Within MACE-MPA-0 (machine-learned potential), rhombohedral Mo<sub>2</sub>AlC (molybdenum aluminum carbide) in #160 is found to have an arithmetic mean of the Voigt and Reuss shear moduli of 95.67 GPa, an isotropic Young's modulus in the Voigt–Reuss–Hill (VRH) scheme of 245.3 GPa, a single-crystal elastic constant C11 of 291.7 GPa, a single-crystal elastic constant C12 of 112.0 GPa, a single-crystal elastic constant C13 of 136.0 GPa and a single-crystal elastic constant C33 of 349.1 GPa.
Within MACE-MPA-0 (machine-learned potential), tetragonal VRu<sub>2</sub>Si (vanadium ruthenium silicide) in #131 is found to have an arithmetic mean of the Voigt and Reuss shear moduli of 113.5 GPa, an isotropic Young's modulus in the Voigt–Reuss–Hill (VRH) scheme of 299.3 GPa, a single-crystal elastic constant C11 of 392.7 GPa, a single-crystal elastic constant C12 of 217.3 GPa, a single-crystal elastic constant C13 of 209.6 GPa and a single-crystal elastic constant C33 of 421.5 GPa.
Within PET-OMat-S (machine-learned potential), hexagonal WMo<sub>2</sub>CrN<sub>4</sub> (tungsten molybdenum chromium nitride) in #187 is found to have an arithmetic mean of the Voigt and Reuss shear moduli of 197.0 GPa, an isotropic Young's modulus in the Voigt–Reuss–Hill (VRH) scheme of 486.0 GPa, a single-crystal elastic constant C11 of 542.0 GPa, a single-crystal elastic constant C12 of 180.7 GPa, a single-crystal elastic constant C13 of 142.5 GPa and a single-crystal elastic constant C33 of 735.5 GPa.
Within PET-MAD-S 1.6 (machine-learned potential), In4GaAs4N in I4/m is found to have an arithmetic mean of the Voigt and Reuss shear moduli of 42.69 GPa, an isotropic Young's modulus in the Voigt–Reuss–Hill (VRH) scheme of 106.6 GPa, a single-crystal elastic constant C11 of 125.8 GPa, a single-crystal elastic constant C12 of 45.34 GPa, a single-crystal elastic constant C13 of 36.32 GPa and a single-crystal elastic constant C33 of 149.2 GPa.
Ta2Mn3Ni in P63/mmc was studied in MACE-MPA-0 (machine-learned potential), where its arithmetic mean of the Voigt and Reuss shear moduli equals 75.33 GPa, its isotropic Young's modulus in the Voigt–Reuss–Hill (VRH) scheme equals 202.8 GPa, its single-crystal elastic constant C11 equals 331.3 GPa, its single-crystal elastic constant C12 equals 202.8 GPa, its single-crystal elastic constant C13 equals 134.1 GPa and its single-crystal elastic constant C33 equals 370.1 GPa.
Within PET-OMat-S (machine-learned potential), HfTiNbSn in P4mm is found to have an arithmetic mean of the Voigt and Reuss shear moduli of 47.14 GPa, an isotropic Young's modulus in the Voigt–Reuss–Hill (VRH) scheme of 124.8 GPa, a single-crystal elastic constant C11 of 153.7 GPa, a single-crystal elastic constant C12 of 116.6 GPa, a single-crystal elastic constant C13 of 83.74 GPa and a single-crystal elastic constant C33 of 185.7 GPa.
tetragonal Al<sub>2</sub>S<sub>2</sub>Te in #109 was studied in PET-OMAD-S+D3(BJ) (machine-learned potential), where its arithmetic mean of the Voigt and Reuss shear moduli equals 23.67 GPa, its isotropic Young's modulus in the Voigt–Reuss–Hill (VRH) scheme equals 55.84 GPa, its single-crystal elastic constant C11 equals 66.52 GPa, its single-crystal elastic constant C12 equals 1.36 GPa, its single-crystal elastic constant C13 equals 16.81 GPa and its single-crystal elastic constant C33 equals 59.06 GPa.
Within MACE-MPA-0 (machine-learned potential), the lanthanum scandium tantalum oxide LaScTa2O8 in P2 is found to have an arithmetic mean of the Voigt and Reuss shear moduli of 42.46 GPa, an isotropic Young's modulus in the Voigt–Reuss–Hill (VRH) scheme of 115.4 GPa, an ω<sub>max</sub>(Γ) of the simulation cell of 783.7 cm⁻¹, a ΔH<sub>mix</sub> relative to LaTaO<sub>4</sub> (P2/c) and ScTaO<sub>4</sub> (P2/c) of 45.2 meV atom⁻¹, a Poisson's ratio (Hill) of 0.359 and a v<sub>L</sub> (polycrystal) of 5.224 km s⁻¹.
KTlSe3 in Cmc21 was studied in DFT-PBEsol, where its arithmetic mean of the Voigt and Reuss shear moduli equals 9.44 GPa, its isotropic Young's modulus in the Voigt–Reuss–Hill (VRH) scheme equals 24.95 GPa, its Poisson's ratio (Hill) equals 0.322, its v<sub>L</sub> (polycrystal) equals 2.518 km s⁻¹ and its shear sound speed (polycrystalline) equals 1.290 km s⁻¹.
Within PET-OMat-S (machine-learned potential), orthorhombic intermetallic IrFe<sub>3</sub>Ru<sub>5</sub> in #44 is found to have an arithmetic mean of the Voigt and Reuss shear moduli of 158.5 GPa, an isotropic Young's modulus in the Voigt–Reuss–Hill (VRH) scheme of 377.0 GPa, an ω<sub>max</sub>(Γ) of the simulation cell of 256.9 cm⁻¹, a ΔH<sub>mix</sub> relative to IrRu<sub>8</sub> (I4/mmm) and IrFe<sub>8</sub> (I4/mmm) of 14.56 meV atom⁻¹, a Poisson's ratio (Hill) of 0.189 and a v<sub>L</sub> (polycrystal) of 5.750 km s⁻¹.
Within MACE-MPA-0 (machine-learned potential), monoclinic Ba<sub>2</sub>Y<sub>2</sub>O<sub>5</sub> (barium yttrium oxide) in #12 is found to have an arithmetic mean of the Voigt and Reuss shear moduli of 38.89 GPa, an isotropic Young's modulus in the Voigt–Reuss–Hill (VRH) scheme of 102.9 GPa, a Poisson's ratio (Hill) of 0.323, a v<sub>L</sub> (polycrystal) of 5.209 km s⁻¹, a shear sound speed (polycrystalline) of 2.667 km s⁻¹ and a Θ<sub>D</sub> (elastic) of 339.6 K.
Cs2KI3 in P-3m1 was studied in PET-OMat-S (machine-learned potential), where its arithmetic mean of the Voigt and Reuss shear moduli equals 4.34 GPa, its isotropic Young's modulus in the Voigt–Reuss–Hill (VRH) scheme equals 11.17 GPa, its single-crystal elastic constant C11 equals 13.83 GPa, its single-crystal elastic constant C12 equals 5.25 GPa, its single-crystal elastic constant C13 equals 7.00 GPa and its single-crystal elastic constant C33 equals 12.75 GPa.
Rb3As2 in C2/c was studied in MACE-MPA-0 (machine-learned potential), where its arithmetic mean of the Voigt and Reuss shear moduli equals 7.43 GPa, its isotropic Young's modulus in the Voigt–Reuss–Hill (VRH) scheme equals 18.97 GPa, its Poisson's ratio (Hill) equals 0.277, its v<sub>L</sub> (polycrystal) equals 2.634 km s⁻¹, its shear sound speed (polycrystalline) equals 1.464 km s⁻¹ and its Θ<sub>D</sub> (elastic) equals 143.2 K.
Within DFT (LDA), tetragonal BSi<sub>2</sub>P in #122 is found to have an arithmetic mean of the Voigt and Reuss shear moduli of 97.34 GPa, an isotropic Young's modulus in the Voigt–Reuss–Hill (VRH) scheme of 231.4 GPa, a single-crystal elastic constant C11 of 222.3 GPa, a single-crystal elastic constant C12 of 75.47 GPa, a single-crystal elastic constant C13 of 74.89 GPa and a single-crystal elastic constant C33 of 220.2 GPa.
Within PET-OMAD-S (machine-learned potential), tetragonal intermetallic YZn<sub>2</sub>Ga<sub>2</sub> in #139 is found to have an arithmetic mean of the Voigt and Reuss shear moduli of 36.75 GPa, an isotropic Young's modulus in the Voigt–Reuss–Hill (VRH) scheme of 95.46 GPa, a single-crystal elastic constant C11 of 112.1 GPa, a single-crystal elastic constant C12 of 58.67 GPa, a single-crystal elastic constant C13 of 60.43 GPa and a single-crystal elastic constant C33 of 130.0 GPa.
Within PET-OMat-S (machine-learned potential), orthorhombic BaSrIr<sub>4</sub>CuSb<sub>3</sub> in #24 is found to have an arithmetic mean of the Voigt and Reuss shear moduli of 37.53 GPa, an isotropic Young's modulus in the Voigt–Reuss–Hill (VRH) scheme of 100.9 GPa, an ω<sub>max</sub>(Γ) of the simulation cell of 202.4 cm⁻¹, a ΔH<sub>mix</sub> relative to Sr<sub>2</sub>Ir<sub>4</sub>CuSb<sub>3</sub> (P-4m2) and Ba<sub>2</sub>Ir<sub>4</sub>CuSb<sub>3</sub> (P-4m2) of 2.308 meV atom⁻¹, a Poisson's ratio (Hill) of 0.344 and a v<sub>L</sub> (polycrystal) of 3.824 km s⁻¹.
Within MACE-MPA-0 (machine-learned potential), orthorhombic Ba<sub>2</sub>SrO<sub>3</sub> (barium strontium oxide) in #71 is found to have an arithmetic mean of the Voigt and Reuss shear moduli of 39.37 GPa, an isotropic Young's modulus in the Voigt–Reuss–Hill (VRH) scheme of 99.25 GPa, a Poisson's ratio (Hill) of 0.261, a v<sub>L</sub> (polycrystal) of 4.672 km s⁻¹, a shear sound speed (polycrystalline) of 2.658 km s⁻¹ and a Θ<sub>D</sub> (elastic) of 322.1 K.
Within PET-OMat-S (machine-learned potential), Ru4AuAl5 in P4/mmm is found to have an arithmetic mean of the Voigt and Reuss shear moduli of 87.48 GPa, an isotropic Young's modulus in the Voigt–Reuss–Hill (VRH) scheme of 224.9 GPa, a single-crystal elastic constant C11 of 275.8 GPa, a single-crystal elastic constant C12 of 134.5 GPa, a single-crystal elastic constant C13 of 117.7 GPa and a single-crystal elastic constant C33 of 279.9 GPa.
Within MACE-MPA-0 (machine-learned potential), tetragonal intermetallic Co<sub>2</sub>AgAl<sub>3</sub> in #123 is found to have an arithmetic mean of the Voigt and Reuss shear moduli of 61.48 GPa, an isotropic Young's modulus in the Voigt–Reuss–Hill (VRH) scheme of 162.4 GPa, a single-crystal elastic constant C11 of 252.3 GPa, a single-crystal elastic constant C12 of 100.0 GPa, a single-crystal elastic constant C13 of 128.3 GPa and a single-crystal elastic constant C33 of 162.7 GPa.
monoclinic intermetallic Mn<sub>2</sub>Fe in #15 was studied in MACE-MPA-0 (machine-learned potential), where its arithmetic mean of the Voigt and Reuss shear moduli equals 102.3 GPa, its isotropic Young's modulus in the Voigt–Reuss–Hill (VRH) scheme equals 270.7 GPa, its Poisson's ratio (Hill) equals 0.323, its v<sub>L</sub> (polycrystal) equals 6.734 km s⁻¹, its shear sound speed (polycrystalline) equals 3.445 km s⁻¹ and its Θ<sub>D</sub> (elastic) equals 522.4 K.
orthorhombic Sc<sub>2</sub>Fe<sub>4</sub>SiGeC<sub>2</sub> in #38 was studied in SevenNet-l3i5 (machine-learned potential), where its arithmetic mean of the Voigt and Reuss shear moduli equals 49.81 GPa, its isotropic Young's modulus in the Voigt–Reuss–Hill (VRH) scheme equals 134.3 GPa, its ω<sub>max</sub>(Γ) of the simulation cell equals 986.2 cm⁻¹, its ΔH<sub>mix</sub> relative to ScFe<sub>2</sub>SiC (Cmcm) and ScFe<sub>2</sub>GeC (Cmcm) equals -0.328 meV atom⁻¹, its Poisson's ratio (Hill) equals 0.348 and its v<sub>L</sub> (polycrystal) equals 6.082 km s⁻¹.
Within DFT-PBEsol, Na2LiWO3F3 in R3 is found to have an arithmetic mean of the Voigt and Reuss shear moduli of 25.64 GPa, an isotropic Young's modulus in the Voigt–Reuss–Hill (VRH) scheme of 65.78 GPa, a single-crystal elastic constant C11 of 88.79 GPa, a single-crystal elastic constant C12 of 31.76 GPa, a single-crystal elastic constant C13 of 31.80 GPa and a single-crystal elastic constant C33 of 85.89 GPa.
Within PET-OMat-S (machine-learned potential), trigonal Cr<sub>2</sub>Nb<sub>2</sub>C<sub>3</sub>Si in #156 is found to have an arithmetic mean of the Voigt and Reuss shear moduli of 111.3 GPa, an isotropic Young's modulus in the Voigt–Reuss–Hill (VRH) scheme of 283.7 GPa, a single-crystal elastic constant C11 of 338.6 GPa, a single-crystal elastic constant C12 of 127.2 GPa, a single-crystal elastic constant C13 of 156.3 GPa and a single-crystal elastic constant C33 of 328.2 GPa.
Cr6N2AsP in I-42m was studied in PET-OMat-S (machine-learned potential), where its arithmetic mean of the Voigt and Reuss shear moduli equals 100.9 GPa, its isotropic Young's modulus in the Voigt–Reuss–Hill (VRH) scheme equals 257.1 GPa, its ω<sub>max</sub>(Γ) of the simulation cell equals 621.0 cm⁻¹, its ΔH<sub>mix</sub> relative to Cr<sub>3</sub>NAs (I4/mcm) and Cr<sub>3</sub>NP (I4/mcm) equals -1.062 meV atom⁻¹, its Poisson's ratio (Hill) equals 0.274 and its v<sub>L</sub> (polycrystal) equals 6.892 km s⁻¹.
tetragonal Zn<sub>2</sub>SnGeAs<sub>4</sub> in #82 was studied in DFT-PBEsol, where its arithmetic mean of the Voigt and Reuss shear moduli equals 35.35 GPa, its isotropic Young's modulus in the Voigt–Reuss–Hill (VRH) scheme equals 89.61 GPa, its single-crystal elastic constant C11 equals 95.61 GPa, its single-crystal elastic constant C12 equals 48.30 GPa, its single-crystal elastic constant C13 equals 48.34 GPa and its single-crystal elastic constant C33 equals 96.54 GPa.
Within PET-OMat-S (machine-learned potential), MgZnC2N4 in I212121 is found to have an arithmetic mean of the Voigt and Reuss shear moduli of 18.73 GPa, an isotropic Young's modulus in the Voigt–Reuss–Hill (VRH) scheme of 51.18 GPa, an ω<sub>max</sub>(Γ) of the simulation cell of 2109 cm⁻¹, a ΔH<sub>mix</sub> relative to ZnCN<sub>2</sub> (I-42d) and MgCN<sub>2</sub> (I-42d) of 0.715 meV atom⁻¹, a Poisson's ratio (Hill) of 0.366 and a v<sub>L</sub> (polycrystal) of 5.931 km s⁻¹.
Within rev-vdW-DF2, monoclinic MnPtSe<sub>4</sub> (manganese platinum selenide) in #10 is found to have an arithmetic mean of the Voigt and Reuss shear moduli of 22.68 GPa, an isotropic Young's modulus in the Voigt–Reuss–Hill (VRH) scheme of 58.05 GPa, a max. atomic spin moment m<sub>s</sub> of 2.832 μB and a Poisson's ratio (Hill) of 0.280.
Within vdW-DF3-opt2, half-Heusler TiPtGe in F-43m is found to have an arithmetic mean of the Voigt and Reuss shear moduli of 59.85 GPa, an isotropic Young's modulus in the Voigt–Reuss–Hill (VRH) scheme of 159.6 GPa, a single-crystal elastic constant C11 of 210.7 GPa, a single-crystal elastic constant C12 of 134.3 GPa, a single-crystal elastic constant C44 of 80.90 GPa and a Poisson's ratio (Hill) of 0.334.
Within MACE-MPA-0 (machine-learned potential), orthorhombic Nb<sub>2</sub>WSiGe in #26 is found to have an arithmetic mean of the Voigt and Reuss shear moduli of 98.48 GPa, an isotropic Young's modulus in the Voigt–Reuss–Hill (VRH) scheme of 255.8 GPa, an ω<sub>max</sub>(Γ) of the simulation cell of 386.4 cm⁻¹, a ΔH<sub>mix</sub> relative to Nb<sub>2</sub>WSi<sub>2</sub> (P4/mbm) and Nb<sub>2</sub>WGe<sub>2</sub> (P4/mbm) of 8.015 meV atom⁻¹, a Poisson's ratio (Hill) of 0.299 and a v<sub>L</sub> (polycrystal) of 5.849 km s⁻¹.
Within EAM (force field), tetragonal intermetallic Ta<sub>7</sub>W in #115 is found to have an arithmetic mean of the Voigt and Reuss shear moduli of 63.52 GPa, an isotropic Young's modulus in the Voigt–Reuss–Hill (VRH) scheme of 170.8 GPa, an ω<sub>max</sub>(Γ) of the simulation cell of 221.9 cm⁻¹, a ΔH<sub>mix</sub> from the Pm-3n end members W and Ta of -8.134 meV atom⁻¹, a Poisson's ratio (Hill) of 0.345 and a v<sub>L</sub> (polycrystal) of 4.016 km s⁻¹.
Within MACE-MPA-0 (machine-learned potential), NbVNi12In2 in I4/mmm is found to have an arithmetic mean of the Voigt and Reuss shear moduli of 85.65 GPa, an isotropic Young's modulus in the Voigt–Reuss–Hill (VRH) scheme of 220.9 GPa, an ω<sub>max</sub>(Γ) of the simulation cell of 261.1 cm⁻¹, a ΔH<sub>mix</sub> relative to VNi<sub>6</sub>In (P4/mmm) and NbNi<sub>6</sub>In (P4/mmm) of 6.739 meV atom⁻¹, a Poisson's ratio (Hill) of 0.289 and a v<sub>L</sub> (polycrystal) of 5.664 km s⁻¹.
orthorhombic intermetallic LaYCo<sub>2</sub> in #38 was studied in PET-OMat-S (machine-learned potential), where its arithmetic mean of the Voigt and Reuss shear moduli equals 14.68 GPa, its isotropic Young's modulus in the Voigt–Reuss–Hill (VRH) scheme equals 39.21 GPa, its Poisson's ratio (Hill) equals 0.335, its v<sub>L</sub> (polycrystal) equals 2.982 km s⁻¹, its shear sound speed (polycrystalline) equals 1.484 km s⁻¹ and its Θ<sub>D</sub> (elastic) equals 178.2 K.